First-principles data

Q: What does EAM (force field) give for Fe2Pt3Ni3 (Pmmm)?
A: The lowest optical phonon at the zone centre (negative if imaginary) is 82.49 cm⁻¹.